{"formula": "CeAs", "sg": "Fm-3m", "xc": "DFT-r2SCAN", "volumetric mass density [g cm⁻³]": 6.32, "E_compound − E_competing phases [meV atom⁻¹]": -294, "E_coh per atom [eV/atom]": 5.17, "N(EF) [per eV per atom]": 0.80, "experiment": "cohesive energy = 247 kcal/mol (six-coordinate structure)"}
{"formula": "Tm₂TeS₂", "sg": "Immm, orthorhombic", "xc": "r2SCAN+rVV10", "volumetric mass density [g cm⁻³]": 6.20, "E_compound − E_competing phases [meV atom⁻¹]": 3}
{"formula": "ordered Sr₀.₅Ca₀.₅O", "sg": "R3̄m, rhombohedral", "xc": "r2SCAN+rVV10", "volumetric mass density [g cm⁻³]": 4.34, "E_compound − E_competing phases [meV atom⁻¹]": 28, "E_coh per atom [eV/atom]": 5.60}
{"formula": "CaB2C2", "sg": "I4/mcm", "xc": "DFT-r2SCAN", "volumetric mass density [g cm⁻³]": 2.70, "E_compound − E_competing phases [meV atom⁻¹]": -71, "E_coh per atom [eV/atom]": 6.37}
{"formula": "β-ZrNBr", "xc": "r2SCAN+rVV10", "volumetric mass density [g cm⁻³]": 5.48, "E_compound − E_competing phases [meV atom⁻¹]": -190, "E_coh per atom [eV/atom]": 6.03}
{"formula": "vacancy-ordered double perovskite HfCs₂Cl₆", "xc": "r2SCAN+rVV10", "volumetric mass density [g cm⁻³]": 4.00, "E_compound − E_competing phases [meV atom⁻¹]": -76, "E_coh per atom [eV/atom]": 4.20, "experiment": "density = 3.9 g/cm³ (single crystal)"}
{"formula": "LuNaS₂", "sg": "R3̄m, rhombohedral", "xc": "DFT-r2SCAN", "volumetric mass density [g cm⁻³]": 5.03, "E_compound − E_competing phases [meV atom⁻¹]": -176, "E_coh per atom [eV/atom]": 4.92}
{"formula": "Nb₄TlRb₃N₈", "sg": "P2₁2₁2₁, orthorhombic", "xc": "DFT-r2SCAN", "volumetric mass density [g cm⁻³]": 5.14, "E_coh per atom [eV/atom]": 5.17}
{"formula": "ScSbO₄", "sg": "P2/c, monoclinic", "xc": "DFT-r2SCAN", "volumetric mass density [g cm⁻³]": 5.48, "E_coh per atom [eV/atom]": 5.55}
{"formula": "NaVN2", "sg": "Pna21", "xc": "DFT-r2SCAN", "volumetric mass density [g cm⁻³]": 3.13, "E_compound − E_competing phases [meV atom⁻¹]": -63, "E_coh per atom [eV/atom]": 4.75}
{"formula": "Be₂Ir₂Rh₂Mg", "sg": "I4/mmm, tetragonal", "xc": "DFT-r2SCAN", "volumetric mass density [g cm⁻³]": 12.16, "E_compound − E_competing phases [meV atom⁻¹]": 123, "E_coh per atom [eV/atom]": 5.29, "N(EF) [per eV per atom]": 0.85}
{"formula": "Ga5Te8", "sg": "P-42m", "xc": "DFT-r2SCAN", "volumetric mass density [g cm⁻³]": 5.29, "E_compound − E_competing phases [meV atom⁻¹]": 34, "E_coh per atom [eV/atom]": 2.84, "N(EF) [per eV per atom]": 0.33}
{"formula": "cubic vacancy-ordered double perovskite Rb₂TeI₆", "xc": "r2SCAN+rVV10", "volumetric mass density [g cm⁻³]": 4.54, "E_compound − E_competing phases [meV atom⁻¹]": 11, "E_coh per atom [eV/atom]": 2.31}
{"formula": "Hg₂BiF₇", "sg": "Cc, monoclinic", "xc": "DFT-r2SCAN", "volumetric mass density [g cm⁻³]": 8.92, "E_compound − E_competing phases [meV atom⁻¹]": 29, "E_coh per atom [eV/atom]": 2.92}
{"formula": "Pd₇Sb", "sg": "Fm3̄m, cubic", "xc": "DFT-r2SCAN", "volumetric mass density [g cm⁻³]": 11.59, "E_compound − E_competing phases [meV atom⁻¹]": 11, "E_coh per atom [eV/atom]": 4.14, "N(EF) [per eV per atom]": 1.22}
{"formula": "La3CuHfS7", "sg": "P63", "xc": "DFT-r2SCAN", "volumetric mass density [g cm⁻³]": 5.07, "E_compound − E_competing phases [meV atom⁻¹]": 127, "E_coh per atom [eV/atom]": 5.52, "N(EF) [per eV per atom]": 0.41}
{"formula": "Y₂PI₂", "sg": "R3̄m, rhombohedral", "xc": "rev-vdW-DF2", "volumetric mass density [g cm⁻³]": 5.09, "E_compound − E_competing phases [meV atom⁻¹]": -98, "N(EF) [per eV per atom]": 0.29}
{"formula": "WOSe₂", "sg": "P4/nbm, tetragonal", "xc": "r2SCAN+rVV10", "volumetric mass density [g cm⁻³]": 5.36, "E_compound − E_competing phases [meV atom⁻¹]": 345, "E_coh per atom [eV/atom]": 4.90}
{"formula": "RhTeI", "sg": "P3m1, trigonal", "xc": "r2SCAN+rVV10", "volumetric mass density [g cm⁻³]": 7.20, "E_compound − E_competing phases [meV atom⁻¹]": 16, "E_coh per atom [eV/atom]": 3.63}
{"formula": "RuSc₂", "sg": "I4/mcm, tetragonal", "xc": "DFT-PBE", "volumetric mass density [g cm⁻³]": 5.29, "E_compound − E_competing phases [meV atom⁻¹]": -7, "E_coh per atom [eV/atom]": 5.43, "N(EF) [per eV per atom]": 0.66}
{"formula": "PaAcO₄", "sg": "R3̄m, rhombohedral", "xc": "DFT-r2SCAN", "volumetric mass density [g cm⁻³]": 9.69, "E_compound − E_competing phases [meV atom⁻¹]": -113, "E_coh per atom [eV/atom]": 7.49}
{"formula": "HeY₃Zr₅C₇", "sg": "Pmmm, orthorhombic", "xc": "DFT-r2SCAN", "volumetric mass density [g cm⁻³]": 5.86, "E_coh per atom [eV/atom]": 6.48, "N(EF) [per eV per atom]": 0.236}
{"formula": "SnPbAu", "sg": "P6₃mc, hexagonal", "xc": "r2SCAN+rVV10", "volumetric mass density [g cm⁻³]": 10.74, "E_compound − E_competing phases [meV atom⁻¹]": 58, "E_coh per atom [eV/atom]": 3.49, "N(EF) [per eV per atom]": 0.46}
{"formula": "CdNi₄Y", "sg": "F4̄3m, cubic", "xc": "DFT-r2SCAN", "volumetric mass density [g cm⁻³]": 8.55, "E_compound − E_competing phases [meV atom⁻¹]": -33, "E_coh per atom [eV/atom]": 4.28, "N(EF) [per eV per atom]": 0.49}
{"formula": "matlockite-type CaHBr", "xc": "DFT-r2SCAN", "volumetric mass density [g cm⁻³]": 3.32, "E_compound − E_competing phases [meV atom⁻¹]": -36, "E_coh per atom [eV/atom]": 3.45, "experiment": "density = 3.41 g/cm³ (PbFCl type)"}
{"formula": "TiBaRa₂O₅", "sg": "P4/mmm, tetragonal", "xc": "DFT-r2SCAN", "volumetric mass density [g cm⁻³]": 7.56, "E_compound − E_competing phases [meV atom⁻¹]": 47, "E_coh per atom [eV/atom]": 5.70}
{"formula": "scheelite-type TcKO₄", "xc": "DFT-r2SCAN", "volumetric mass density [g cm⁻³]": 3.31, "E_compound − E_competing phases [meV atom⁻¹]": -158, "E_coh per atom [eV/atom]": 4.92}
{"formula": "rammelsbergite (NiAs₂)", "sg": "Pnnm, orthorhombic", "xc": "DFT-PBE", "volumetric mass density [g cm⁻³]": 6.92, "E_compound − E_competing phases [meV atom⁻¹]": -36, "E_coh per atom [eV/atom]": 3.82, "N(EF) [per eV per atom]": 0.46, "experiment": "density = 7.1 g/cm³ (rammelsbergite)"}
{"formula": "Zr₂As₃Se", "sg": "P4/nmm, tetragonal", "xc": "DFT-r2SCAN", "volumetric mass density [g cm⁻³]": 6.88, "E_compound − E_competing phases [meV atom⁻¹]": 48, "E_coh per atom [eV/atom]": 4.82, "N(EF) [per eV per atom]": 0.32}
{"formula": "Hg₄Nb₂Ta₈C₅", "sg": "R3̄m, rhombohedral", "xc": "DFT-r2SCAN", "volumetric mass density [g cm⁻³]": 13.74, "N(EF) [per eV per atom]": 0.29}
{"formula": "GaCsH₂", "sg": "Pnma, orthorhombic", "xc": "DFT-r2SCAN", "volumetric mass density [g cm⁻³]": 3.81, "E_compound − E_competing phases [meV atom⁻¹]": -34, "E_coh per atom [eV/atom]": 2.37}
{"formula": "Sc₃LuN₄", "sg": "R3̄m, rhombohedral", "xc": "DFT-r2SCAN", "volumetric mass density [g cm⁻³]": 6.41, "E_compound − E_competing phases [meV atom⁻¹]": 17, "E_coh per atom [eV/atom]": 6.58}